Relaxed structures from a DFT study of interstitial Cu at the perfect basal screw dislocation in GaN (P63mc)

They can include metastable forms and reference structures, such as a clean host or a free molecule. Learned potentials proposed many of the starting structures, and made any amorphous part.

The defect in the dipole's cell (CuGa288N288, charge +2, net moment 1 μB), relaxed in r2SCAN:
577
Lattice="16.6421 -15.5336 1.5917 16.5744 15.5336 -1.592 0 0 12.7345" pbc="T T T"
N 23.267 7.457 -0.751
Ga 10.378 8.05 -0.58
Ga 21.431 8.114 -0.568
N 21.416 4.911 -0.499
N 12.219 7.433 -0.451
N 21.438 10.056 -0.517
Ga 12.219 5.485 -0.416
Ga 17.723 5.523 -0.38
N 17.739 7.465 -0.438
Ga 15.897 8.093 -0.403
N 15.909 10.04 -0.376
Ga 12.232 10.648 -0.43
Ga 17.744 10.689 -0.395
N 15.897 4.864 -0.344
N 17.746 12.636 -0.305
Ga 15.912 13.267 -0.253
N 12.199 2.256 -0.209
Ga 15.866 2.918 -0.203
Ga 17.697 0.33 0.008
N 15.895 -0.325 0.077
Ga 12.227 0.312 0.15
N 3.865 2.281 0.228
Ga 29.766 2.92 0.228
Ga 15.911 -2.276 0.269
N 12.239 -2.92 0.365
Ga 21.473 -2.291 0.421
N 10.423 -0.324 0.358
N 26.021 2.24 0.373
Ga 10.408 -2.266 0.511
N 10.399 -5.493 0.627
Ga 7.607 2.902 0.574
N 7.61 4.852 0.638
Ga 26.053 5.516 0.584
Ga 23.31 -4.883 0.758
N 23.293 -2.913 0.824
Ga 24.231 2.934 0.791
N 24.211 4.863 0.85
Ga 24.201 8.104 0.826
Ga 6.701 -4.834 0.908
N 6.692 -2.885 0.95
N 27.037 -5.536 1.027
Ga 9.442 5.474 0.986
N 9.434 7.428 0.995
N 20.497 7.484 1.037
Ga 20.477 5.553 1.098
Ga 13.14 8.075 1.148
Ga 18.655 8.113 1.148
Ga 20.507 10.693 1.095
Ga 4.859 -2.262 1.173
Ga 27.061 -2.309 1.2
N 9.391 2.245 1.237
N 20.442 2.296 1.216
N 13.144 4.851 1.195
N 18.652 4.885 1.212
Ga 14.973 5.502 1.24
N 14.981 7.449 1.189
N 13.151 10.024 1.166
N 18.668 10.055 1.185
Ga 14.986 10.673 1.22
N 28.887 -2.935 1.285
Ga 6.645 0.356 1.322
Ga 18.602 2.944 1.329
N 14.988 12.623 1.324
Ga 18.667 13.275 1.294
N 27.137 -0.351 1.418
N 4.843 -0.314 1.404
N 14.959 2.265 1.407
Ga 13.122 2.905 1.373
N 32.56 -0.318 1.523
Ga 1.168 0.334 1.516
Ga 28.938 0.318 1.512
Ga 20.384 0.363 1.531
N 18.62 -0.325 1.617
Ga 14.972 0.318 1.656
N 15.018 -13.259 1.756
Ga 18.687 -12.607 1.775
N 13.16 -0.328 1.755
N 28.824 2.267 1.81
N 18.696 -10.656 1.928
Ga 15.016 -10.028 1.93
N 14.998 -2.914 1.878
Ga 13.159 -2.276 1.929
Ga 18.674 -2.28 1.877
Ga 9.44 0.317 1.943
Ga 4.797 2.931 1.858
Ga 27.004 2.94 1.937
N 13.176 -10.67 1.988
Ga 20.533 -10.019 2.019
N 15.002 -8.08 1.992
Ga 13.163 -7.445 2.049
Ga 18.69 -7.441 2.017
N 18.694 -5.486 1.996
Ga 15 -4.863 1.978
N 20.524 -2.896 2.012
N 6.591 2.246 2.042
N 20.531 -8.067 2.119
N 13.164 -5.5 2.056
Ga 20.531 -4.861 2.087
N 9.461 -2.902 2.144
N 26.986 4.868 2.143
N 9.461 -8.078 2.203
Ga 9.47 -4.848 2.232
Ga 6.662 5.486 2.221
Ga 24.241 -7.463 2.357
N 24.253 -5.497 2.371
Ga 24.3 -2.365 2.433
N 23.172 2.363 2.437
N 23.267 7.456 2.433
N 7.632 -5.484 2.475
Ga 7.641 -2.249 2.532
N 24.512 -0.438 2.529
Ga 23.267 5.515 2.464
Ga 26.113 -4.91 2.609
N 10.386 4.843 2.613
Ga 10.377 8.05 2.603
Ga 21.431 8.114 2.616
N 26.122 -2.966 2.748
Ga 22.971 0.524 2.747
N 21.411 4.921 2.684
N 12.218 7.434 2.732
N 17.739 7.466 2.746
N 21.438 10.056 2.667
N 3.927 -2.894 2.764
N 7.69 -0.309 2.756
Ga 10.371 2.899 2.827
Ga 21.339 3.007 2.76
N 15.898 4.864 2.84
Ga 12.219 5.485 2.768
Ga 17.723 5.523 2.804
Ga 15.897 8.095 2.781
N 15.908 10.041 2.806
Ga 12.227 10.652 2.755
Ga 17.743 10.69 2.788
Ga 29.798 -2.282 2.905
N 17.708 2.275 2.949
N 17.743 12.636 2.878
Ga 15.909 13.267 2.929
Ga 3.91 0.347 3.046
Ga 26.26 0.373 2.979
N 12.199 2.256 2.975
Ga 15.868 2.918 2.982
N 2.089 -0.311 3.079
N 29.806 -0.328 3.108
Ga 31.635 0.324 3.131
N 21.348 -0.312 3.158
Ga 17.702 0.329 3.196
N 17.765 -13.254 3.346
N 15.898 -0.324 3.263
Ga 12.228 0.313 3.334
Ga 15.937 -12.614 3.362
N 3.864 2.281 3.41
Ga 29.754 2.914 3.412
N 15.934 -10.666 3.511
Ga 17.772 -10.023 3.524
N 12.24 -2.92 3.548
N 17.758 -2.906 3.479
Ga 15.912 -2.275 3.452
N 10.424 -0.325 3.541
N 26.033 2.271 3.534
N 21.462 -10.651 3.612
Ga 12.255 -10.025 3.599
N 12.234 -8.081 3.648
N 17.766 -8.072 3.601
Ga 15.924 -7.445 3.583
N 15.926 -5.494 3.574
Ga 17.761 -4.861 3.574
Ga 21.474 -2.285 3.606
Ga 21.463 -7.447 3.726
N 21.472 -5.484 3.704
Ga 12.238 -4.864 3.652
Ga 10.408 -2.266 3.695
Ga 10.397 -7.439 3.784
N 10.399 -5.494 3.811
Ga 7.607 2.902 3.757
N 7.61 4.852 3.821
Ga 26.052 5.507 3.771
N 23.301 -8.089 3.923
Ga 23.312 -4.875 3.951
N 23.309 -2.894 4.038
Ga 24.222 2.92 3.976
N 24.208 4.854 4.036
Ga 24.201 8.104 4.009
Ga 6.701 -4.834 4.092
N 6.692 -2.885 4.133
N 27.034 -5.535 4.209
Ga 9.442 5.474 4.169
N 9.434 7.427 4.179
N 20.497 7.486 4.222
Ga 20.477 5.556 4.284
Ga 13.14 8.075 4.331
Ga 18.655 8.114 4.331
N 13.15 10.024 4.347
Ga 20.507 10.693 4.278
Ga 4.858 -2.262 4.356
Ga 27.041 -2.305 4.393
Cu 24.47 -0.413 4.401
N 9.39 2.245 4.42
N 20.451 2.297 4.403
N 13.145 4.85 4.378
N 18.654 4.883 4.397
Ga 14.974 5.502 4.423
N 14.981 7.449 4.372
N 18.668 10.055 4.368
Ga 14.986 10.673 4.403
N 28.871 -2.927 4.473
Ga 6.645 0.356 4.506
Ga 18.607 2.942 4.515
N 14.989 12.622 4.506
Ga 18.667 13.275 4.476
N 4.843 -0.314 4.586
N 27.043 -0.336 4.644
N 14.96 2.265 4.591
Ga 13.123 2.905 4.556
N 32.552 -0.318 4.7
Ga 1.163 0.333 4.696
Ga 28.888 0.311 4.719
Ga 20.41 0.363 4.717
N 18.636 -0.321 4.806
Ga 14.974 0.318 4.841
N 15.008 -13.261 4.939
N 13.161 -0.328 4.939
Ga 18.685 -12.608 4.959
N 28.815 2.26 4.998
Ga 4.796 2.93 5.041
N 18.694 -10.657 5.111
Ga 15.012 -10.03 5.114
N 14.999 -2.914 5.06
Ga 13.159 -2.276 5.113
Ga 18.674 -2.277 5.061
Ga 9.44 0.316 5.126
Ga 26.994 2.915 5.137
N 13.171 -10.674 5.172
Ga 20.531 -10.022 5.202
N 15.001 -8.081 5.175
Ga 13.163 -7.446 5.234
Ga 18.688 -7.442 5.2
N 13.164 -5.5 5.24
N 18.692 -5.487 5.179
Ga 14.999 -4.863 5.161
N 20.524 -2.895 5.196
N 6.59 2.246 5.225
N 20.528 -8.071 5.3
Ga 20.529 -4.863 5.271
N 9.461 -2.902 5.327
N 26.981 4.854 5.331
N 9.461 -8.083 5.388
Ga 9.47 -4.847 5.415
Ga 6.661 5.483 5.405
Ga 24.24 -7.467 5.541
N 24.251 -5.498 5.564
Ga 23.269 5.516 5.649
N 23.268 7.457 5.617
N 7.632 -5.484 5.659
Ga 7.64 -2.249 5.715
N 23.183 2.35 5.656
Ga 26.118 -4.927 5.801
Ga 24.296 -2.441 5.788
N 10.387 4.841 5.795
Ga 10.379 8.044 5.79
Ga 21.431 8.114 5.801
N 3.927 -2.894 5.947
N 7.69 -0.309 5.939
Ga 21.347 3.004 5.948
N 21.414 4.919 5.868
N 12.221 7.431 5.915
N 17.74 7.465 5.93
N 21.438 10.056 5.851
Ga 12.232 10.647 5.941
N 26.135 -2.982 5.956
Ga 10.371 2.897 6.01
N 15.899 4.864 6.024
Ga 12.22 5.483 5.951
Ga 17.725 5.522 5.988
Ga 15.898 8.093 5.964
N 15.909 10.04 5.988
Ga 17.744 10.689 5.972
Ga 29.799 -2.283 6.091
Ga 22.992 0.529 6.108
N 17.709 2.275 6.133
N 17.746 12.636 6.061
Ga 15.912 13.267 6.112
N 24.491 -0.51 6.25
Ga 3.909 0.346 6.228
N 12.2 2.256 6.158
Ga 15.869 2.917 6.166
N 2.088 -0.311 6.259
N 29.805 -0.33 6.288
Ga 31.634 0.323 6.309
N 15.901 -0.324 6.447
N 21.355 -0.32 6.374
Ga 17.707 0.33 6.379
Ga 26.203 0.334 6.376
N 17.762 -13.255 6.528
Ga 15.933 -12.616 6.544
Ga 12.228 0.312 6.517
Ga 15.912 -2.275 6.635
N 3.863 2.28 6.593
Ga 29.753 2.914 6.597
N 15.932 -10.667 6.694
Ga 17.77 -10.025 6.707
N 12.239 -2.92 6.731
N 17.756 -2.906 6.662
N 10.424 -0.325 6.725
N 21.46 -10.653 6.796
Ga 12.249 -10.03 6.783
N 12.233 -8.084 6.832
N 17.765 -8.074 6.785
Ga 15.924 -7.446 6.767
N 15.925 -5.495 6.757
Ga 12.238 -4.864 6.836
Ga 17.759 -4.861 6.758
Ga 21.456 -2.296 6.801
N 26.035 2.265 6.75
Ga 21.456 -7.459 6.91
N 21.456 -5.501 6.889
Ga 10.408 -2.267 6.878
Ga 7.607 2.901 6.941
Ga 10.397 -7.44 6.967
N 10.399 -5.495 6.995
N 7.61 4.851 7.005
Ga 26.058 5.509 6.957
N 23.298 -8.093 7.107
Ga 23.295 -4.921 7.156
Ga 24.24 2.941 7.17
N 24.212 4.866 7.223
Ga 24.202 8.103 7.193
Ga 6.702 -4.834 7.276
N 23.257 -2.961 7.278
N 6.692 -2.885 7.316
N 27.04 -5.544 7.398
Ga 9.444 5.468 7.354
N 9.438 7.419 7.365
N 20.499 7.483 7.407
Ga 4.858 -2.262 7.539
Ga 20.48 5.551 7.47
Ga 13.142 8.072 7.515
Ga 18.656 8.111 7.515
N 13.155 10.02 7.532
Ga 20.507 10.693 7.462
Ga 27.062 -2.304 7.599
N 9.391 2.244 7.604
N 20.45 2.293 7.588
N 13.145 4.849 7.562
N 18.655 4.883 7.581
Ga 14.975 5.501 7.607
N 14.983 7.447 7.556
N 18.669 10.054 7.551
Ga 14.99 10.671 7.587
N 28.887 -2.935 7.66
Ga 6.645 0.355 7.689
Ga 13.123 2.904 7.739
Ga 18.608 2.941 7.7
N 15 12.619 7.691
Ga 18.669 13.274 7.66
N 4.842 -0.314 7.769
N 14.96 2.265 7.774
N 27.127 -0.352 7.887
N 32.557 -0.318 7.878
Ga 1.167 0.333 7.877
Ga 28.928 0.316 7.92
Ga 20.402 0.362 7.918
N 18.632 -0.322 7.996
Ga 14.974 0.318 8.024
N 15.007 -13.262 8.123
Ga 18.683 -12.609 8.141
N 13.162 -0.328 8.122
N 14.998 -2.914 8.244
Ga 18.665 -2.279 8.249
N 28.827 2.265 8.188
Ga 4.796 2.929 8.225
N 18.693 -10.658 8.294
Ga 15.011 -10.03 8.297
Ga 14.999 -4.864 8.345
Ga 13.159 -2.276 8.296
Ga 9.44 0.316 8.309
Ga 27.004 2.917 8.339
N 13.17 -10.674 8.354
Ga 20.53 -10.025 8.387
N 15.001 -8.082 8.358
Ga 13.162 -7.447 8.417
Ga 18.686 -7.444 8.385
N 13.163 -5.501 8.423
N 18.686 -5.489 8.364
N 20.508 -2.898 8.387
N 6.591 2.245 8.409
N 20.526 -8.075 8.487
Ga 20.522 -4.866 8.458
N 9.461 -2.902 8.511
N 26.985 4.855 8.519
N 9.463 -8.082 8.572
Ga 9.47 -4.848 8.599
Ga 6.66 5.48 8.59
Ga 24.244 -7.482 8.728
N 24.259 -5.525 8.748
N 7.633 -5.485 8.843
N 23.193 2.314 8.817
Ga 23.27 5.518 8.835
N 23.268 7.458 8.802
Ga 24.303 -2.38 8.885
Ga 7.64 -2.249 8.899
Ga 26.115 -4.925 8.983
N 10.387 4.839 8.981
Ga 10.38 8.045 8.973
Ga 21.431 8.114 8.985
N 21.438 10.056 9.035
N 26.128 -2.986 9.131
N 3.928 -2.894 9.13
N 7.689 -0.31 9.122
Ga 21.356 2.989 9.13
N 21.42 4.907 9.052
Ga 12.22 5.483 9.135
N 12.221 7.43 9.099
N 17.741 7.464 9.113
Ga 15.899 8.092 9.148
Ga 12.233 10.646 9.123
N 24.537 -0.513 9.241
Ga 23.042 0.491 9.246
Ga 10.371 2.896 9.195
N 15.899 4.863 9.207
Ga 17.725 5.522 9.172
N 15.911 10.038 9.173
Ga 17.746 10.688 9.156
N 17.75 12.634 9.245
Ga 29.812 -2.284 9.277
N 12.2 2.255 9.342
N 17.708 2.275 9.317
Ga 15.868 2.917 9.349
Ga 15.917 13.266 9.297
N 2.091 -0.311 9.441
Ga 3.911 0.346 9.412
N 29.843 -0.333 9.478
Ga 26.215 0.309 9.525
Ga 31.657 0.325 9.496
N 15.899 -0.325 9.632
N 21.39 -0.319 9.558
Ga 17.703 0.331 9.566
N 17.763 -13.255 9.712
Ga 15.935 -12.615 9.726
Ga 12.227 0.312 9.7
N 17.751 -2.907 9.849
Ga 15.908 -2.276 9.821
N 3.864 2.28 9.778
Ga 29.763 2.918 9.783
N 15.933 -10.666 9.877
Ga 17.77 -10.024 9.891
N 15.923 -5.496 9.941
Ga 17.757 -4.862 9.943
N 12.239 -2.92 9.915
N 10.423 -0.325 9.908
N 26.034 2.249 9.934
N 21.46 -10.654 9.98
Ga 12.253 -10.03 9.968
N 12.234 -8.084 10.016
N 17.764 -8.074 9.97
Ga 15.923 -7.446 9.95
Ga 12.238 -4.865 10.019
Ga 21.47 -2.303 9.976
Ga 21.459 -7.456 10.093
N 21.462 -5.497 10.07
Ga 10.408 -2.267 10.062
Ga 7.607 2.901 10.125
Ga 26.056 5.506 10.142
Ga 10.397 -7.44 10.152
N 10.399 -5.495 10.179
N 7.611 4.85 10.189
N 23.298 -8.098 10.293
Ga 23.304 -4.902 10.319
N 23.277 -2.946 10.405
Ga 24.239 2.924 10.353
N 24.21 4.854 10.403
Ga 24.203 8.104 10.378
Ga 6.702 -4.834 10.459
N 6.692 -2.885 10.5
Ga 9.443 5.471 10.537
N 9.437 7.422 10.548
N 27.04 -5.543 10.58
N 20.499 7.48 10.589
Ga 20.507 10.693 10.646
Ga 4.858 -2.262 10.723
N 13.145 4.85 10.746
Ga 20.481 5.548 10.65
N 14.983 7.448 10.74
Ga 13.142 8.072 10.699
Ga 18.657 8.111 10.699
N 13.155 10.02 10.716
N 18.669 10.053 10.736
N 28.891 -2.939 10.84
Ga 27.065 -2.304 10.768
N 9.391 2.244 10.788
N 20.45 2.291 10.768
N 18.655 4.882 10.764
Ga 14.974 5.501 10.79
Ga 14.99 10.67 10.77
Ga 18.669 13.275 10.845
Ga 6.645 0.355 10.873
Ga 13.122 2.905 10.923
Ga 18.608 2.941 10.882
N 15 12.619 10.874
N 27.156 -0.356 11.038
N 4.842 -0.314 10.953
N 14.958 2.265 10.957
N 32.57 -0.319 11.066
Ga 1.175 0.334 11.063
Ga 28.942 0.315 11.092
Ga 20.41 0.361 11.094
N 18.639 -0.322 11.176
Ga 14.97 0.318 11.207
N 15.017 -13.26 11.308
Ga 18.686 -12.607 11.324
N 13.158 -0.328 11.305
N 14.996 -2.915 11.429
Ga 18.671 -2.28 11.43
N 28.831 2.266 11.37
Ga 4.797 2.93 11.409
N 13.174 -10.671 11.54
N 18.694 -10.657 11.478
Ga 15.014 -10.029 11.481
N 15.002 -8.081 11.543
N 18.691 -5.488 11.547
Ga 14.998 -4.864 11.529
Ga 13.158 -2.276 11.48
Ga 9.44 0.316 11.493
Ga 27.004 2.91 11.517
Ga 20.532 -10.022 11.57
Ga 13.163 -7.447 11.601
Ga 18.688 -7.442 11.568
N 13.163 -5.501 11.607
Ga 20.528 -4.863 11.639
N 20.517 -2.895 11.566
N 6.59 2.245 11.593
N 20.528 -8.071 11.671
N 9.461 -2.901 11.695
N 26.985 4.851 11.702
N 9.462 -8.084 11.757
Ga 9.47 -4.847 11.783
Ga 6.662 5.484 11.773
Ga 24.243 -7.473 11.909
N 24.257 -5.513 11.923
N 7.633 -5.484 12.027
Ga 24.3 -2.357 12.004
N 23.181 2.331 12
Ga 23.267 5.516 12.015
Ga 7.64 -2.249 12.082
N 24.515 -0.474 12.06
Ga 26.113 -4.915 12.161
N 10.386 4.842 12.165
N 26.123 -2.975 12.305
N 3.928 -2.894 12.315
N 7.689 -0.31 12.306
Ga 21.35 2.993 12.315
Ga 23.037 0.488 12.363
Ga 10.371 2.898 12.379
Ga 29.812 -2.285 12.455
N 17.705 2.275 12.498
N 2.091 -0.311 12.63
Ga 3.911 0.347 12.598
Ga 26.166 0.295 12.62
N 21.389 -0.31 12.744
N 29.851 -0.335 12.655
Ga 31.662 0.326 12.678
N 17.768 -13.254 12.897
Ga 15.941 -12.613 12.911
N 17.755 -2.908 13.03
N 15.936 -10.664 13.061
Ga 17.773 -10.023 13.075
Ga 15.925 -7.445 13.134
N 15.925 -5.495 13.125
Ga 17.76 -4.862 13.126
N 21.461 -10.652 13.164
Ga 12.252 -10.03 13.151
N 12.233 -8.084 13.2
N 17.766 -8.072 13.153
Ga 12.238 -4.864 13.203
Ga 10.398 -7.438 13.334
Ga 21.463 -7.449 13.276
N 21.469 -5.489 13.253
N 23.3 -8.092 13.476
